Simulation summary

Bi2Si2O7 (C2/m) by r2SCAN => nearest-neighbour Si–O distance 1.62 Å, nearest-neighbour Bi–O distance 2.29 Å
CeTl2Sn (P4/mmm), 119Sn Mössbauer spectroscopy by r2SCAN => chemical isomer shift of tin relative to SnO2 or CaSnO3 2.35 mm/s, nuclear quadrupole splitting of Sn -1.84 mm/s, EFG Vzz (Sn) 22.1 ×10²¹ V/m², ηQ(Sn) 0.09
Ti2VAl (P4/mmm) by r2SCAN => ε′(633 nm) 8.7, imaginary permittivity ε″ at 633 nm 26
CuAsBrCl6 (P1) by HSE06 => maximum absolute site-projected moment within Cu spheres 0.64 μB
La2TiPt3Ga4 (P-4m2) by r2SCAN => bandwidth of hyperbolic dispersion 0.00 eV, mean imaginary part of the interband dielectric function from 800 to 2500 nm 36
Sc4NiRu2In (R-3m) by r2SCAN => EFG Vzz (Ni) 1.67 ×10²¹ V/m², ηQ(Ni) 0.00, unsigned quadrupole coupling constant (QCC) of Ni 6.55 MHz, highest nuclear quadrupole resonance frequency of nickel 3.27 MHz, EFG Vzz (Ru) -1.00 ×10²¹ V/m², ηQ(Ru) 0.00
Ca2FeIr4Ge3 (P-4m2) by r2SCAN => Fermi-level DOS including spin-orbit effects 0.37 per eV per atom
CsNaTcF6 (P-31c) by r2SCAN => 5p orbital population per Cs atom (occupied states) 6.0, occupied Cs 5p band center relative to the valence band maximum -6.42 eV, 4d orbital population per Tc atom (occupied states) 4.5, occupied Tc 4d band center relative to the valence band maximum -3.19 eV, 2p orbital population per F atom (occupied states) 5.6, occupied F 2p band center relative to the valence band maximum -3.95 eV